Relaxed structures from a DFT study of interstitial F at the Si core of the basal 30° Shockley partial in SiC (P63mc)

They can include metastable forms and reference structures, such as a clean host or a free molecule. Learned potentials proposed many of the starting structures, and made any amorphous part.

The defect in the perfect supercell (C448FSi448, charge -1), relaxed in r2SCAN:
897
Lattice="18.6574 -20.1532 -1.5388 18.6574 20.1532 1.5388 0 0 12.3107" pbc="T T T"
Si 17.754 -17.497 0.047
Si 15.964 -15.06 0.033
Si 21.361 -15.062 0.008
C 15.971 -13.184 0.007
C 21.338 -13.185 0.018
Si 14.208 -12.576 0.002
Si 19.539 -12.601 -0.012
Si 24.876 -12.594 0.002
C 14.207 -10.684 0.002
C 19.548 -10.691 0.004
C 24.878 -10.697 0.002
Si 10.661 -10.077 0.002
Si 15.994 -10.075 0
Si 21.322 -10.073 0.004
Si 26.653 -10.078 0.001
C 10.661 -8.187 0.001
C 15.991 -8.182 0.002
C 21.325 -8.18 0.002
C 26.655 -8.188 0.001
Si 7.11 -7.563 0
Si 12.438 -7.555 0.002
Si 17.77 -7.554 0.001
Si 23.1 -7.554 0.001
Si 28.431 -7.56 0.001
C 7.111 -5.668 0
C 12.437 -5.66 0.001
C 17.769 -5.657 0.001
C 23.101 -5.658 0.001
C 28.432 -5.665 0.001
Si 5.335 -5.048 -0.003
Si 10.661 -5.039 0
Si 15.992 -5.037 0.001
Si 21.323 -5.037 0.001
Si 26.655 -5.039 0.001
Si 31.984 -5.049 0.001
C 5.334 -3.159 -0.003
C 10.661 -3.15 -0.001
C 26.655 -3.15 0.001
C 31.983 -3.161 0.001
C 15.992 -3.148 0.001
C 21.324 -3.147 0.001
Si 3.557 -2.535 -0.007
Si 8.884 -2.52 -0.001
Si 14.215 -2.519 0
Si 19.547 -2.519 0.001
Si 24.878 -2.519 0.001
Si 30.208 -2.521 0.002
C 35.444 -0.803 0.027
C 3.557 -0.638 -0.006
C 8.884 -0.626 -0.001
C 14.215 -0.625 0
C 19.547 -0.624 0.001
C 24.878 -0.625 0.001
C 30.208 -0.627 0.003
Si 10.66 -0.002 -0.001
Si 15.992 -0.003 0
Si 21.324 -0.002 0.001
Si 26.656 -0.001 0.002
Si 31.988 -0.001 0.003
C 17.688 -15.616 0.132
Si 18.64 -20.136 1.519
C 18.655 -18.252 1.537
Si 20.43 -17.612 1.531
C 20.432 -15.714 1.532
C 13.322 -13.221 1.543
C 23.995 -13.218 1.544
Si 16.882 -12.582 1.542
Si 22.215 -12.575 1.548
C 11.547 -10.698 1.541
C 16.88 -10.686 1.544
C 22.217 -10.682 1.547
Si 13.326 -10.072 1.542
Si 18.661 -10.072 1.54
Si 23.991 -10.071 1.542
C 7.997 -8.191 1.54
C 13.325 -8.182 1.542
C 18.658 -8.179 1.541
C 23.992 -8.181 1.541
C 29.319 -8.193 1.54
Si 9.774 -7.558 1.54
Si 15.104 -7.555 1.54
Si 20.435 -7.552 1.54
Si 25.767 -7.555 1.54
C 9.773 -5.663 1.539
C 15.103 -5.659 1.54
C 20.435 -5.656 1.54
C 25.767 -5.661 1.54
C 31.095 -5.671 1.54
Si 7.997 -5.041 1.538
Si 13.326 -5.038 1.54
Si 18.657 -5.036 1.54
Si 23.99 -5.037 1.54
Si 29.32 -5.042 1.54
C 7.996 -3.152 1.537
C 29.319 -3.153 1.541
C 13.326 -3.149 1.539
C 18.658 -3.147 1.54
C 23.99 -3.148 1.54
Si 6.219 -2.52 1.536
Si 11.549 -2.519 1.538
Si 16.881 -2.519 1.539
Si 22.213 -2.519 1.54
Si 27.544 -2.52 1.54
Si 32.866 -2.532 1.545
C 0.874 -0.639 1.511
C 6.218 -0.626 1.535
C 11.549 -0.625 1.538
C 16.881 -0.624 1.539
C 22.213 -0.624 1.54
C 27.543 -0.626 1.541
C 32.868 -0.634 1.546
Si 2.657 0.017 1.512
Si 7.994 0 1.537
Si 13.326 -0.002 1.539
Si 18.658 -0.002 1.539
Si 23.99 -0.002 1.54
Si 29.321 -0.001 1.541
Si 34.652 -0.02 1.542
C 2.667 1.901 1.535
C 7.996 1.888 1.538
C 13.327 1.886 1.539
C 18.658 1.886 1.539
C 23.989 1.886 1.54
C 29.319 1.887 1.542
C 34.666 1.879 1.534
Si 4.443 2.529 1.544
Si 9.772 2.518 1.538
Si 15.103 2.515 1.539
Si 20.435 2.515 1.539
Si 25.767 2.517 1.541
Si 31.1 2.52 1.541
C 9.776 4.412 1.539
C 15.104 4.409 1.539
C 20.435 4.409 1.539
C 25.765 4.412 1.541
C 31.093 4.415 1.543
Si 7.998 5.037 1.54
Si 13.327 5.032 1.539
Si 18.658 5.031 1.539
Si 23.99 5.033 1.54
Si 29.32 5.037 1.541
C 7.999 6.927 1.54
C 13.327 6.92 1.539
C 18.658 6.919 1.539
C 23.989 6.922 1.539
C 29.316 6.927 1.542
Si 16.881 7.548 1.539
Si 22.213 7.55 1.539
Si 11.549 7.552 1.539
Si 27.543 7.555 1.541
C 11.549 9.446 1.539
C 16.881 9.441 1.538
C 22.212 9.443 1.539
C 27.541 9.451 1.54
Si 13.325 10.066 1.539
Si 18.658 10.062 1.538
Si 23.99 10.067 1.54
C 18.658 11.947 1.537
C 13.325 11.953 1.539
C 23.991 11.954 1.54
Si 15.101 12.577 1.538
Si 20.436 12.577 1.538
C 15.1 14.467 1.539
C 20.438 14.468 1.536
Si 18.657 15.08 1.536
C 18.652 16.973 1.527
Si 16.814 17.517 1.548
C 15.079 -15.737 1.555
Si 18.645 -15.061 1.574
C 18.667 -13.184 1.559
C 4.47 4.422 1.555
Si 17.776 -17.623 3.083
C 17.772 -15.729 3.103
Si 15.992 -15.114 3.083
Si 21.321 -15.105 3.076
C 15.993 -13.22 3.082
C 21.329 -13.213 3.083
Si 14.217 -12.594 3.08
Si 19.552 -12.573 3.086
Si 24.88 -12.592 3.08
C 14.215 -10.696 3.08
C 19.552 -10.68 3.085
C 24.881 -10.696 3.08
Si 10.662 -10.077 3.079
Si 15.994 -10.072 3.08
Si 21.326 -10.064 3.083
Si 26.655 -10.077 3.079
C 10.661 -8.188 3.079
C 15.991 -8.181 3.08
C 21.325 -8.176 3.081
C 26.655 -8.187 3.079
Si 7.108 -7.56 3.077
Si 12.439 -7.555 3.08
Si 17.769 -7.552 3.079
Si 23.101 -7.552 3.079
Si 28.431 -7.559 3.079
C 7.107 -5.665 3.077
C 12.437 -5.66 3.079
C 17.769 -5.656 3.079
C 23.102 -5.657 3.079
C 28.431 -5.665 3.079
Si 5.33 -5.042 3.075
Si 10.661 -5.039 3.078
Si 15.992 -5.037 3.079
Si 21.323 -5.036 3.079
Si 26.655 -5.039 3.079
Si 31.982 -5.049 3.081
C 5.328 -3.152 3.074
C 10.661 -3.15 3.077
C 26.655 -3.15 3.079
C 31.98 -3.16 3.084
C 15.992 -3.148 3.078
C 21.324 -3.147 3.079
Si 3.552 -2.517 3.073
Si 8.883 -2.519 3.076
Si 14.215 -2.519 3.078
Si 19.547 -2.519 3.079
Si 24.878 -2.519 3.079
Si 30.206 -2.522 3.081
C 3.541 -0.622 3.061
C 8.884 -0.625 3.076
C 14.215 -0.625 3.078
C 19.547 -0.624 3.078
C 24.878 -0.624 3.079
C 30.206 -0.628 3.081
C 35.534 -0.638 3.081
Si 5.324 0.002 3.071
Si 10.66 -0.002 3.077
Si 15.992 -0.003 3.078
Si 21.324 -0.002 3.079
Si 26.656 -0.001 3.08
Si 31.984 -0.002 3.081
C 5.334 1.889 3.079
C 10.662 1.886 3.077
C 15.992 1.886 3.078
C 21.324 1.886 3.078
C 26.654 1.887 3.08
C 31.984 1.885 3.081
Si 7.108 2.52 3.079
Si 12.438 2.516 3.078
Si 17.769 2.515 3.078
Si 23.101 2.516 3.079
Si 28.433 2.518 3.08
Si 33.766 2.519 3.073
C 7.119 4.415 3.083
C 12.44 4.41 3.078
C 17.77 4.409 3.078
C 23.1 4.41 3.079
C 28.429 4.413 3.081
Si 5.343 5.043 3.084
Si 10.662 5.035 3.078
Si 15.993 5.031 3.078
Si 21.324 5.032 3.078
Si 26.655 5.035 3.08
Si 31.975 5.039 3.087
C 10.663 6.923 3.078
C 15.993 6.919 3.078
C 21.324 6.92 3.078
C 26.653 6.924 3.079
Si 14.215 7.55 3.078
Si 19.547 7.548 3.078
Si 8.885 7.556 3.078
Si 24.878 7.552 3.079
Si 30.207 7.559 3.081
C 14.215 9.443 3.078
C 19.547 9.442 3.077
C 24.877 9.447 3.079
C 8.886 9.451 3.079
Si 10.661 10.072 3.078
Si 15.992 10.063 3.078
Si 21.324 10.065 3.078
Si 26.654 10.073 3.079
C 15.991 11.949 3.079
C 21.325 11.953 3.077
Si 12.438 12.588 3.079
Si 17.769 12.576 3.077
Si 23.102 12.586 3.076
C 17.767 14.467 3.077
C 23.102 14.481 3.075
Si 15.981 15.072 3.091
Si 21.325 15.097 3.074
C 15.971 16.94 3.104
C 21.326 16.986 3.073
Si 19.552 17.59 3.087
C 18.66 -18.264 4.619
Si 20.436 -17.628 4.618
C 15.102 -15.736 4.623
C 20.439 -15.731 4.619
Si 18.659 -15.106 4.626
C 13.326 -13.224 4.62
C 18.664 -13.212 4.622
C 23.994 -13.221 4.618
Si 16.885 -12.591 4.621
Si 22.215 -12.588 4.619
C 11.55 -10.7 4.618
C 16.883 -10.692 4.619
C 22.217 -10.691 4.619
Si 13.329 -10.076 4.619
Si 18.66 -10.065 4.62
Si 23.991 -10.073 4.618
C 7.996 -8.19 4.616
C 13.326 -8.185 4.618
C 18.657 -8.176 4.619
C 23.991 -8.183 4.618
C 29.319 -8.192 4.617
Si 9.773 -7.558 4.617
Si 15.104 -7.554 4.618
Si 25.766 -7.556 4.618
Si 20.434 -7.549 4.618
C 9.772 -5.663 4.616
C 15.103 -5.658 4.618
C 20.435 -5.655 4.618
C 25.766 -5.661 4.618
C 31.093 -5.67 4.619
Si 7.996 -5.04 4.615
Si 13.327 -5.037 4.617
Si 18.657 -5.036 4.618
Si 23.989 -5.037 4.618
Si 29.318 -5.041 4.618
C 7.995 -3.152 4.614
C 29.318 -3.153 4.619
C 13.326 -3.149 4.617
C 18.658 -3.147 4.617
C 23.989 -3.148 4.618
Si 6.217 -2.519 4.613
Si 11.549 -2.519 4.616
Si 16.881 -2.519 4.617
Si 22.212 -2.518 4.618
Si 27.543 -2.52 4.619
Si 32.872 -2.523 4.619
C 0.882 -0.623 4.595
C 6.215 -0.626 4.611
C 11.55 -0.625 4.615
C 16.881 -0.624 4.617
C 22.212 -0.624 4.617
C 27.543 -0.626 4.619
C 32.873 -0.628 4.62
Si 2.659 0.008 4.606
Si 7.993 -0.001 4.614
Si 13.326 -0.002 4.616
Si 18.658 -0.002 4.617
Si 23.99 -0.002 4.618
Si 29.321 -0.001 4.62
Si 34.651 0.002 4.621
C 2.664 1.895 4.613
C 7.998 1.887 4.617
C 13.327 1.886 4.616
C 18.658 1.886 4.617
C 23.989 1.886 4.618
C 29.319 1.887 4.62
C 34.653 1.89 4.619
Si 4.44 2.524 4.615
Si 9.773 2.518 4.617
Si 15.104 2.515 4.617
Si 20.435 2.515 4.617
Si 25.767 2.517 4.618
Si 31.099 2.52 4.62
C 4.446 4.419 4.618
C 9.778 4.412 4.618
C 15.105 4.409 4.617
C 20.435 4.409 4.617
C 25.764 4.412 4.618
C 31.086 4.414 4.625
Si 8.001 5.038 4.619
Si 13.328 5.033 4.617
Si 18.658 5.031 4.617
Si 23.989 5.033 4.617
Si 29.316 5.037 4.622
C 8.001 6.927 4.618
C 13.328 6.921 4.617
C 18.658 6.919 4.616
C 23.988 6.922 4.617
C 29.316 6.927 4.62
Si 16.881 7.548 4.617
Si 11.55 7.553 4.617
Si 22.213 7.551 4.617
Si 27.542 7.555 4.619
C 11.55 9.447 4.617
C 16.881 9.441 4.617
C 22.212 9.444 4.616
C 27.541 9.451 4.618
Si 13.325 10.066 4.617
Si 18.659 10.064 4.616
Si 23.989 10.07 4.617
C 13.324 11.953 4.618
C 18.659 11.951 4.616
C 23.989 11.959 4.616
Si 15.1 12.576 4.621
Si 20.435 12.584 4.615
C 15.096 14.463 4.627
C 20.434 14.479 4.614
Si 18.655 15.096 4.615
C 18.654 16.985 4.615
Si 16.875 17.618 4.618
Si 3.552 -2.519 6.15
C 3.55 -0.625 6.147
Si 0 0.004 6.147
C 21.32 16.999 6.149
Si 19.543 17.635 6.149
Si 17.782 -17.624 6.166
C 17.774 -15.728 6.152
Si 15.995 -15.112 6.163
Si 21.323 -15.106 6.161
C 15.994 -13.219 6.16
C 21.329 -13.213 6.155
Si 14.218 -12.593 6.16
Si 19.552 -12.575 6.158
Si 24.88 -12.593 6.156
C 14.215 -10.696 6.158
C 19.552 -10.681 6.155
C 24.881 -10.696 6.156
Si 10.662 -10.077 6.156
Si 15.995 -10.072 6.159
Si 21.326 -10.065 6.155
Si 26.655 -10.077 6.156
C 10.661 -8.188 6.155
C 15.991 -8.181 6.157
C 21.325 -8.176 6.156
C 26.655 -8.188 6.157
Si 7.108 -7.56 6.154
Si 12.439 -7.556 6.156
Si 17.769 -7.553 6.159
Si 23.101 -7.552 6.157
Si 28.43 -7.56 6.156
C 7.107 -5.665 6.154
C 12.438 -5.66 6.155
C 17.769 -5.657 6.157
C 23.101 -5.657 6.157
C 28.43 -5.665 6.157
Si 5.33 -5.042 6.153
Si 10.661 -5.039 6.155
Si 15.992 -5.037 6.157
Si 21.323 -5.036 6.157
Si 26.654 -5.039 6.157
Si 31.983 -5.044 6.156
C 5.329 -3.154 6.152
C 10.661 -3.15 6.154
C 26.654 -3.15 6.157
C 31.984 -3.156 6.157
C 15.992 -3.148 6.156
C 21.324 -3.147 6.157
Si 8.884 -2.52 6.153
Si 14.215 -2.519 6.155
Si 19.547 -2.519 6.156
Si 24.878 -2.519 6.157
Si 30.208 -2.521 6.157
C 8.884 -0.626 6.152
C 14.215 -0.625 6.155
C 19.547 -0.624 6.156
C 24.877 -0.625 6.157
C 30.209 -0.627 6.158
C 35.538 -0.628 6.159
Si 5.327 0.001 6.151
Si 10.66 -0.002 6.154
Si 15.992 -0.003 6.156
Si 21.324 -0.002 6.156
Si 26.655 -0.001 6.157
Si 31.989 0 6.16
C 5.332 1.889 6.154
C 10.663 1.886 6.155
C 15.992 1.886 6.155
C 21.324 1.886 6.156
C 26.653 1.886 6.157
C 31.986 1.888 6.16
Si 7.106 2.52 6.155
Si 12.438 2.516 6.155
Si 17.769 2.515 6.156
Si 23.101 2.516 6.157
Si 28.432 2.518 6.158
Si 33.768 2.522 6.163
C 7.111 4.415 6.155
C 12.441 4.41 6.155
C 17.77 4.409 6.155
C 23.1 4.41 6.156
C 28.425 4.413 6.159
Si 5.331 5.041 6.156
Si 10.665 5.035 6.155
Si 15.993 5.031 6.155
Si 21.324 5.032 6.156
Si 26.653 5.035 6.158
Si 31.985 5.038 6.16
C 10.665 6.923 6.156
C 15.993 6.919 6.155
C 21.323 6.92 6.155
C 26.652 6.924 6.157
Si 19.547 7.549 6.155
Si 8.887 7.557 6.156
Si 14.215 7.55 6.156
Si 24.877 7.553 6.156
Si 30.209 7.557 6.158
C 14.216 9.444 6.156
C 19.548 9.442 6.154
C 24.877 9.448 6.155
C 8.887 9.452 6.156
Si 10.661 10.072 6.156
Si 15.993 10.064 6.156
Si 21.324 10.068 6.154
Si 26.654 10.073 6.156
C 15.993 11.95 6.157
C 21.324 11.956 6.154
Si 12.437 12.589 6.157
Si 17.768 12.582 6.154
Si 23.1 12.591 6.154
C 17.767 14.477 6.152
C 23.099 14.486 6.153
Si 15.989 15.102 6.157
Si 21.322 15.11 6.152
C 15.99 16.991 6.158
C 18.665 -18.25 7.7
Si 20.43 -17.617 7.703
C 15.088 -15.729 7.694
C 20.439 -15.716 7.704
Si 18.652 -15.067 7.684
C 13.323 -13.22 7.698
C 18.668 -13.188 7.686
C 23.994 -13.22 7.692
Si 16.884 -12.584 7.701
Si 22.215 -12.574 7.689
C 11.548 -10.698 7.695
C 16.881 -10.687 7.696
C 22.218 -10.682 7.69
Si 13.327 -10.072 7.696
Si 18.662 -10.073 7.7
Si 23.99 -10.07 7.694
C 7.997 -8.191 7.693
C 13.325 -8.183 7.694
C 18.658 -8.18 7.696
C 23.991 -8.181 7.695
C 29.319 -8.192 7.695
Si 9.774 -7.558 7.694
Si 15.104 -7.555 7.696
Si 20.435 -7.553 7.697
Si 25.766 -7.555 7.695
C 9.773 -5.663 7.693
C 15.103 -5.659 7.695
C 20.435 -5.657 7.696
C 25.767 -5.661 7.696
C 31.094 -5.67 7.694
Si 7.997 -5.041 7.692
Si 13.327 -5.038 7.694
Si 18.657 -5.037 7.696
Si 23.989 -5.037 7.696
Si 29.318 -5.041 7.695
C 7.997 -3.153 7.691
C 29.318 -3.153 7.695
C 13.326 -3.149 7.694
C 18.658 -3.147 7.695
C 23.989 -3.148 7.696
Si 6.22 -2.521 7.69
Si 11.549 -2.52 7.693
Si 16.881 -2.519 7.695
Si 22.212 -2.519 7.696
Si 27.543 -2.52 7.695
Si 32.874 -2.522 7.696
C 0.888 -0.633 7.681
C 6.22 -0.627 7.689
C 11.549 -0.625 7.693
C 16.881 -0.624 7.694
C 22.212 -0.624 7.695
C 27.542 -0.626 7.695
C 32.877 -0.628 7.698
Si 2.664 0.002 7.691
Si 7.995 -0.001 7.691
Si 13.326 -0.003 7.694
Si 18.658 -0.003 7.695
Si 23.99 -0.002 7.696
Si 29.32 -0.001 7.696
Si 34.658 0.002 7.706
C 2.667 1.891 7.697
C 7.997 1.887 7.693
C 13.327 1.886 7.694
C 18.658 1.886 7.695
C 23.989 1.886 7.696
C 29.319 1.887 7.696
C 34.655 1.891 7.704
Si 4.441 2.522 7.694
Si 9.772 2.518 7.693
Si 15.104 2.515 7.694
Si 20.435 2.515 7.695
Si 25.767 2.517 7.696
Si 31.098 2.52 7.698
C 4.447 4.418 7.693
C 9.778 4.412 7.693
C 15.105 4.409 7.694
C 20.435 4.409 7.695
C 25.764 4.412 7.697
C 31.089 4.415 7.696
Si 8.001 5.037 7.692
Si 13.328 5.033 7.694
Si 18.658 5.031 7.694
Si 23.989 5.033 7.695
Si 29.318 5.037 7.696
C 8.001 6.927 7.694
C 13.328 6.92 7.694
C 18.658 6.918 7.694
C 23.988 6.922 7.694
C 29.317 6.927 7.696
Si 16.881 7.548 7.694
Si 11.55 7.553 7.695
Si 22.213 7.551 7.694
Si 27.543 7.555 7.695
C 11.551 9.448 7.695
C 16.882 9.44 7.694
C 22.213 9.444 7.693
C 27.541 9.451 7.694
Si 13.326 10.068 7.694
Si 18.659 10.064 7.692
Si 23.989 10.071 7.693
C 13.326 11.956 7.694
C 18.659 11.95 7.691
C 23.989 11.959 7.692
Si 15.102 12.585 7.694
Si 20.435 12.586 7.692
C 15.101 14.479 7.694
C 20.434 14.481 7.69
Si 18.656 15.105 7.689
C 18.656 16.994 7.685
Si 16.88 17.631 7.695
C 17.717 -15.624 9.147
Si 17.775 -17.501 9.243
Si 15.981 -15.069 9.223
Si 21.364 -15.06 9.224
C 15.977 -13.189 9.237
C 21.339 -13.183 9.219
Si 14.212 -12.579 9.239
Si 24.876 -12.594 9.233
C 14.209 -10.685 9.236
C 19.548 -10.693 9.238
C 24.878 -10.697 9.234
Si 10.661 -10.077 9.234
Si 15.994 -10.075 9.239
Si 21.321 -10.074 9.234
Si 26.653 -10.078 9.234
C 10.661 -8.187 9.233
C 15.992 -8.182 9.235
C 21.324 -8.181 9.234
C 26.655 -8.188 9.234
Si 7.11 -7.563 9.232
Si 12.438 -7.555 9.233
Si 17.77 -7.554 9.236
Si 23.1 -7.554 9.235
Si 28.43 -7.56 9.234
C 7.111 -5.668 9.231
C 12.437 -5.66 9.233
C 17.769 -5.657 9.234
C 23.101 -5.659 9.234
C 28.431 -5.665 9.234
Si 5.335 -5.048 9.23
Si 10.661 -5.039 9.232
Si 15.992 -5.037 9.234
Si 21.323 -5.037 9.235
Si 26.655 -5.039 9.234
Si 31.982 -5.048 9.231
C 5.337 -3.159 9.228
C 10.661 -3.151 9.232
C 26.655 -3.15 9.235
C 31.981 -3.159 9.231
C 15.992 -3.148 9.234
C 21.324 -3.148 9.234
Si 3.561 -2.531 9.226
Si 8.884 -2.52 9.231
Si 14.215 -2.519 9.233
Si 19.547 -2.519 9.234
Si 24.878 -2.519 9.235
Si 30.207 -2.521 9.233
C 3.56 -0.634 9.227
C 8.884 -0.626 9.231
C 14.215 -0.625 9.233
C 19.547 -0.624 9.234
C 24.878 -0.625 9.234
C 30.207 -0.627 9.234
C 35.547 -0.64 9.247
Si 0.015 -0.011 9.233
Si 5.331 -0.001 9.228
Si 10.66 -0.002 9.232
Si 15.992 -0.003 9.233
Si 21.324 -0.002 9.234
Si 26.656 -0.001 9.235
Si 31.985 0 9.235
C 5.332 1.886 9.231
C 10.662 1.886 9.232
C 15.992 1.885 9.233
C 21.324 1.886 9.234
C 26.654 1.887 9.235
C 31.983 1.888 9.236
Si 7.106 2.52 9.232
Si 12.438 2.516 9.233
Si 17.769 2.515 9.233
Si 23.101 2.516 9.234
Si 28.433 2.518 9.236
Si 33.765 2.527 9.249
C 7.119 4.414 9.228
C 12.44 4.41 9.233
C 17.77 4.409 9.233
C 23.1 4.41 9.234
C 28.43 4.413 9.236
Si 5.342 5.04 9.227
Si 10.662 5.035 9.233
Si 15.992 5.031 9.233
Si 21.324 5.032 9.233
Si 26.655 5.035 9.235
Si 31.981 5.041 9.234
C 10.663 6.923 9.233
C 15.993 6.918 9.233
C 21.324 6.92 9.233
C 26.653 6.924 9.234
Si 14.215 7.55 9.233
Si 19.547 7.548 9.232
Si 8.885 7.556 9.234
Si 24.878 7.552 9.233
Si 30.208 7.559 9.235
C 14.215 9.443 9.233
C 19.547 9.441 9.232
C 24.877 9.447 9.231
C 8.886 9.451 9.234
Si 10.661 10.072 9.234
Si 15.992 10.063 9.232
Si 21.325 10.066 9.231
Si 26.654 10.073 9.232
C 15.991 11.948 9.23
C 21.325 11.953 9.229
Si 12.437 12.589 9.233
Si 17.767 12.577 9.227
Si 23.101 12.588 9.231
C 17.764 14.466 9.221
C 23.101 14.482 9.23
Si 15.99 15.102 9.23
Si 21.324 15.105 9.229
C 15.992 16.991 9.233
C 21.324 16.993 9.227
Si 19.545 17.625 9.222
Si 19.538 -12.604 9.258
F 18.202 -19.271 9.979
C 0.959 -0.803 10.7
C 18.652 16.949 10.744
Si 20.483 -17.497 10.781
C 18.696 -17.349 10.838
C 15.109 -15.717 10.782
C 20.592 -15.617 10.768
Si 18.674 -15.348 10.803
C 18.663 -13.261 10.782
C 13.32 -13.217 10.775
C 23.991 -13.222 10.773
Si 16.905 -12.606 10.778
Si 22.211 -12.582 10.774
C 11.546 -10.697 10.773
C 16.882 -10.694 10.775
C 22.216 -10.687 10.774
Si 13.324 -10.068 10.774
Si 18.659 -10.075 10.775
Si 23.988 -10.073 10.773
C 7.997 -8.192 10.771
C 13.324 -8.18 10.773
C 18.658 -8.18 10.774
C 23.991 -8.183 10.773
C 29.319 -8.193 10.772
Si 9.774 -7.558 10.772
Si 15.104 -7.554 10.774
Si 20.434 -7.554 10.774
Si 25.766 -7.556 10.773
C 9.774 -5.663 10.772
C 15.103 -5.658 10.773
C 20.435 -5.657 10.773
C 25.767 -5.661 10.773
C 31.096 -5.671 10.772
Si 7.997 -5.042 10.771
Si 13.327 -5.038 10.773
Si 18.658 -5.037 10.773
Si 23.989 -5.038 10.773
Si 29.32 -5.042 10.773
C 7.997 -3.153 10.77
C 29.32 -3.153 10.773
C 13.326 -3.149 10.772
C 18.658 -3.148 10.773
C 23.99 -3.149 10.773
Si 6.22 -2.522 10.768
Si 11.549 -2.52 10.771
Si 16.881 -2.519 10.773
Si 22.213 -2.519 10.773
Si 27.544 -2.52 10.773
Si 32.867 -2.53 10.769
C 6.22 -0.627 10.769
C 11.549 -0.625 10.771
C 16.881 -0.624 10.772
C 22.213 -0.624 10.773
C 27.543 -0.626 10.774
C 32.867 -0.633 10.77
Si 2.666 -0.02 10.77
Si 7.994 -0.001 10.77
Si 13.326 -0.003 10.772
Si 18.658 -0.003 10.773
Si 23.99 -0.002 10.773
Si 29.322 -0.001 10.774
Si 34.647 -0.011 10.787
C 2.652 1.879 10.781
C 7.996 1.887 10.771
C 13.327 1.886 10.772
C 18.658 1.886 10.772
C 23.989 1.886 10.773
C 29.32 1.887 10.775
C 34.651 1.903 10.782
Si 4.433 2.519 10.768
Si 9.772 2.518 10.771
Si 15.103 2.515 10.772
Si 20.435 2.515 10.773
Si 25.767 2.517 10.774
Si 31.101 2.52 10.777
C 4.469 4.417 10.757
C 9.776 4.412 10.771
C 15.104 4.409 10.772
C 20.435 4.409 10.772
C 25.765 4.412 10.774
C 31.094 4.416 10.777
Si 7.998 5.037 10.771
Si 13.327 5.032 10.772
Si 18.658 5.031 10.772
Si 23.99 5.033 10.773
Si 29.321 5.037 10.775
C 7.999 6.927 10.772
C 13.327 6.92 10.772
C 18.658 6.918 10.771
C 23.989 6.921 10.772
C 29.317 6.927 10.774
Si 16.881 7.548 10.772
Si 22.213 7.55 10.771
Si 11.549 7.552 10.772
Si 27.543 7.555 10.773
C 11.549 9.447 10.772
C 16.881 9.44 10.771
C 22.213 9.443 10.77
C 27.541 9.451 10.772
Si 13.325 10.067 10.772
Si 18.658 10.062 10.77
Si 23.99 10.067 10.77
C 18.658 11.948 10.768
C 13.325 11.953 10.771
C 23.991 11.954 10.768
Si 15.101 12.578 10.767
Si 20.437 12.578 10.767
C 15.098 14.466 10.762
C 20.437 14.467 10.766
Si 18.653 15.076 10.756
Si 16.883 17.614 10.774
Si 5.33 0.001 12.307
C 5.33 1.89 12.31
C 10.661 1.886 12.31
C 15.992 1.885 12.311
C 21.324 1.886 12.311
C 26.654 1.887 12.313
C 31.988 1.889 12.316
Si 7.105 2.521 12.309
Si 12.437 2.516 12.311
Si 17.769 2.515 12.311
Si 23.101 2.516 12.312
Si 28.433 2.518 12.313
Si 33.773 2.534 12.314
C 7.114 4.415 12.311
C 12.44 4.41 12.311
C 17.77 4.409 12.311
C 23.1 4.41 12.312
C 28.429 4.413 12.313
Si 5.333 5.039 12.31
Si 10.662 5.035 12.311
Si 15.992 5.031 12.311
Si 21.324 5.032 12.311
Si 26.655 5.035 12.312
Si 31.99 5.044 12.316
C 10.662 6.923 12.311
C 15.992 6.919 12.311
C 21.324 6.92 12.311
C 26.653 6.924 12.312
Si 14.215 7.55 12.311
Si 19.547 7.548 12.31
Si 8.884 7.556 12.311
Si 24.878 7.552 12.311
Si 30.206 7.559 12.313
C 14.215 9.443 12.311
C 19.547 9.441 12.309
C 24.877 9.446 12.31
C 8.885 9.451 12.312
Si 10.66 10.072 12.311
Si 15.991 10.063 12.31
Si 21.325 10.064 12.309
Si 26.654 10.072 12.311
C 15.991 11.949 12.309
C 21.326 11.95 12.309
Si 12.438 12.588 12.311
Si 17.769 12.575 12.308
Si 23.107 12.578 12.309
C 17.767 14.465 12.305
C 23.114 14.465 12.308
Si 15.983 15.076 12.3
Si 21.341 15.072 12.305
C 15.974 16.949 12.293
C 21.357 16.94 12.303
Si 19.587 17.517 12.255
Si 18.613 19.657 13.769
